Compound	Space group	Case	Functional	Remark	Lattice strain perpendicular to the (110) planes [%]
B2 FeAl	-	biaxially strained by +2% in the (110) plane	DFT (PBEsol)	doubtful	-1.077
tetragonal BaYAs	#139	biaxially strained by -2% in the (110) plane	DFT (PBE)	-	1.015
cubic CoAuCuIn	#216	biaxially strained by -1.2% in the (110) plane	DFT-LDA	doubtful	1.110
tetragonal Co<sub>3</sub>Ni<sub>2</sub>Si<sub>10</sub>	#139	biaxially strained by -2.4% in the (110) plane	DFT (PBE)	-	3.061
TiNbN2	P4/mmm	+0.8% biaxial strain in the (110) plane	r2SCAN meta-GGA	-	-0.308
PrAu2Al2	P4/nmm	-0.75% biaxial strain in the (110) plane	DFT (PBEsol)	-	0.742
tetragonal Co<sub>4</sub>NiSi<sub>10</sub>	#139	biaxially strained by -1% in the (110) plane	DFT (PBEsol)	-	1.281
tetragonal Ga<sub>3</sub>P<sub>2</sub>Sb	#119	biaxially strained by -4.5% in the (110) plane	DFT (PBEsol)	-	3.968
tetragonal ordered BaZr<sub>0.5</sub>Ti<sub>0.5</sub>O<sub>3</sub>	#99	biaxially strained by -3% in the (110) plane	DFT (PBEsol)	-	1.969
SrCu2O2	I41/amd	-2% biaxial strain in the (110) plane	r2SCAN meta-GGA	-	2.884
KMgSb	P4/nmm	-3% biaxial strain in the (110) plane	DFT-LDA	-	1.829
collapsed tetragonal CaFe<sub>2</sub>As<sub>2</sub>	-	biaxially strained by -2.4% in the (110) plane	DFT (PBEsol)	-	1.357
BaSrHf2O6	P4/mmm	-3% biaxial strain in the (110) plane	DFT (PBEsol)	-	2.079
tetragonal TiNiCu<sub>2</sub>Al<sub>8</sub>	#89	biaxially strained by -1.2% in the (110) plane	DFT (PBEsol)	-	1.343
tetragonal TiSiO<sub>4</sub>	#82	biaxially strained by -0.5% in the (110) plane	DFT (PBE)	-	0.738
tetragonal CrNbO<sub>4</sub>	#119	biaxially strained by -0.5% in the (110) plane	r2SCAN meta-GGA	-	0.525
rutile SnO<sub>2</sub>	#136	biaxially strained by -2.4% in the (110) plane	DFT (PBE)	-	0.885
tetragonal ordered Hg<sub>0.5</sub>Zn<sub>0.5</sub>Te	#115	biaxially strained by +3% in the (110) plane	DFT (PBE)	-	-3.709
rutile TiO<sub>2</sub>	-	biaxially strained by -3% in the (110) plane	DFT-LDA	-	1.139
NbP	I41md	-1.5% biaxial strain in the (110) plane	DFT (PBE)	-	0.668
t-HfO<sub>2</sub>	-	biaxially strained by -2% in the (110) plane	DFT (PBEsol)	-	0.803
tetragonal ordered K<sub>0.5</sub>Na<sub>0.5</sub>TaO<sub>3</sub>	#123	biaxially strained by +1.2% in the (110) plane	DFT (PBE)	-	-0.817
tetragonal Co<sub>2</sub>ZrSi<sub>2</sub>	#139	biaxially strained by -3% in the (110) plane	DFT (PBE)	-	2.123
LaCuOSe	P4/nmm	-1.5% biaxial strain in the (110) plane	DFT (PBEsol)	-	1.261
tetragonal SnPbGe<sub>2</sub>	#115	biaxially strained by -0.5% in the (110) plane	DFT (PBEsol)	-	0.498
tetragonal ordered Si<sub>0.5</sub>Ge<sub>0.25</sub>Sn<sub>0.25</sub>	#115	biaxially strained by -1% in the (110) plane	r2SCAN meta-GGA	-	0.771
layered perovskite Li<sub>2</sub>La<sub>2</sub>Ti<sub>3</sub>O<sub>10</sub>	-	biaxially strained by +1% in the (110) plane	DFT (PBEsol)	-	-0.627
tetragonal ordered Hf<sub>0.5</sub>Zr<sub>0.5</sub>N	#129	biaxially strained by -1.2% in the (110) plane	DFT (PBEsol)	-	0.543
tetragonal MnCoAl<sub>2</sub>	#123	biaxially strained by +2.4% in the (110) plane	DFT (PBEsol)	-	-2.240
CuAu-ordered Ga<sub>0.5</sub>Al<sub>0.5</sub>N	#115	biaxially strained by +1.5% in the (110) plane	DFT (PBEsol)	-	-1.679
K2La2Ti3O10	I4/mmm	-0.8% biaxial strain in the (110) plane	DFT (PBE)	-	0.432
Sr3Ru2SnO9	P4/mmm	-2% biaxial strain in the (110) plane	DFT (PBE)	-	1.552